When hexagonal ordered WS1.5Se0.5 (P-6m2, No. 187) (P-6m2 ordered phase, 15% dissimilar pairs) is calculated with r2SCAN (remark: doubtful: it includes the strain energy of another functional's geometry), the energy relative to the P-3m1 order with 20% unlike pairs is 1.121 meV/atom.